## orthorhombic CdMg₂O₄Zn [Pmm2]
r²SCAN+D3(BJ)-ATM results
theoretical width of the largest electronic gap close to E_F: 1.992 eV
theoretical energy separation between the highest filled and lowest empty states: 1.992 eV

## rhombohedral AlInO₆Sc₂ [R3], Hf substituting for Sc (site 1 of 2), on 1 of 8 sublattice sites
PBE results
theoretical width of the largest electronic gap close to E_F: 3.210 eV
theoretical energy separation between the highest filled and lowest empty states: 0.000 eV

## monoclinic Ge₂SSe₃ [C2], As substituting for Se (site 1 of 2), 4.17% As doping
PBE results
remark: doubtful
theoretical width of the largest electronic gap close to E_F: 1.082 eV

## tetragonal CdCu₂O₄ [I4₁/amd]
HSEsol results
theoretical width of the largest electronic gap close to E_F: 2.191 eV
theoretical energy separation between the highest filled and lowest empty states: 2.191 eV